DFT results

Formula & Case & Method & Remark & Result \\
\hline
near-interface Ga dangling bond backed by three N, Si$_3$N$_4$ on GaN(1$\bar{1}$00) & 0.6 Å into the GaN from interface 1 & HISS & one site in one model; the same calculation in HSE06 failed its lab check on Si and SiC & +1/0 trap level above the GaN valence band edge 3.48 eV \\
Ga substituting for Al near the interface of Al$_2$O$_3$ on GaN(0001) & 4.9 Å into the amorphous Al2O3 from interface 2, the N face, (000-1), of GaN against Al2O3, at a site bonded to 5 O & DFT-HSE06 & one site in one model; one charge is only metastable; includes a wider rearrangement of the stack; this method missed its lab check & 0/-1 trap level above the GaN valence band edge 5.24 eV; thermodynamic transition level (0/-1), energy below the conduction band edge of GaN -2.03 eV; (0/-1) charge transition level above the VBM of amorphous Al$_2$O$_3$ 6.17 eV; E$_C$ − E$_t$ (0/-1, a-Al$_2$O$_3$) -0.74 eV \\
Ga_Si defect near the interface of SiO$_2$ with the polar faces of GaN & 2.0 Å into the amorphous SiO2 from interface 2, the N face, (000-1), of GaN against SiO2, at a site bonded to 1 N + 3 O & TASK & one site in one model; one charge is only metastable; involves a charge at which the stack's own anions bond to each other; the same calculation in HSE06 missed its lab check & +1/0 trap level above the GaN valence band edge -0.43 eV \\
near-interface H interstitial at Al$_2$SiO$_5$ on GaN(0001) & 3.3 Å into the amorphous Al2SiO5 from interface 2, the N face, (000-1), of GaN against Al2SiO5, bonded to 1 O at charge +1, bonded to 2 Al at charge -1 & DFT-r2SCAN & one site in one model; a metastable level in HSE06; includes a wider rearrangement of the stack; not converged with the cell's size; the same calculation in HSE06 missed its lab check & 0/-1 trap level above the GaN valence band edge 0.35 eV \\
H interstitial near where pseudomorphic Al$_{0.5}$Ga$_{0.5}$N meets the (0001) face of GaN & 6.3 Å into the Al0.5Ga0.5N from interface 1, the Ga face, (0001), of GaN against Al0.5Ga0.5N, bonded to 1 Ga + 1 N at charge +1, bonded to 2 Al + 1 Ga at charge -1 & DFT-r2SCAN & one site in one model; one charge is only metastable; the H stays a proton, with its electrons on the stack's own atoms; the same calculation in HSE06 missed its lab check & +1/0 trap level above the GaN valence band edge 3.01 eV \\
V_Ga near the interface of HfO$_2$ with the (0001) face of GaN & 6.1 Å into the GaN from interface 1, the Ga face, (0001), of GaN against HfO2, at a site bonded to 4 N & TASK & one site in one model; a metastable level in HSE06; the defect moves or rebonds away from this site; the same calculation in HSE06 missed its lab check & +3/+2 trap level above the GaN valence band edge 0.56 eV \\
a Ga vacancy with added H near the interface of pseudomorphic Al0.25Ga0.75N on GaN(0001) & 4.2 Å into the Al0.25Ga0.75N from interface 1, the Ga face, (0001), of GaN against Al0.25Ga0.75N & HISS & one site in one model; the same calculation in HSE06 missed its lab check & 0/-1 trap level above the GaN valence band edge 1.71 eV; -1/-2 trap level above the GaN valence band edge 2.16 eV \\